Computed values

| Formula | Symmetry | System | expt. | Method | Remark | Result |
|---|---|---|---|---|---|---|
| orthorhombic Hf1 O4 Sn1 | Pmmm, orthorhombic | neutral tin vacancy (V$_{\mathrm{Sn}}$) (site 2 of 2), supercell size: 24 atoms, reference: pure elements | - | optB86b-vdW | doubtful: it includes the strain energy of another functional's geometry | defect formation energy 12.40 eV |
| monoclinic C1 Nb1 Ti2 | C2/m, monoclinic | (100) surface plane, thickness t = 9.9 Å | - | PBEsol | - | γ$_{surf}$ 2.35 J m-2 |
| tetragonal Ag5 Cu3 | I4mm, tetragonal | - | - | EAM (force field) | - | bulk modulus B$_{0}$ 129 GPa |
| monoclinic Mo4 Se10 W1 | Cm, monoclinic | sulfur at the selenium position (S$_{\mathrm{Se}}$) (site 2 of 10), 1-in-20 replacement | undoped Mo0.8W0.2Se2 (alloy, P63/mmc): smallest direct gap 1.55 eV (single crystal, 300 K, A exciton transition energy, exciton binding not added, piezoreflectance) | rVV10 | doubtful: it relaxed to a cell whose proportions differ from the given one's by over 8% | calculated width of the largest electronic gap close to E$_{F}$ 0.817 eV; calculated ε(lowest unoccupied) − ε(highest occupied) 0.817 eV |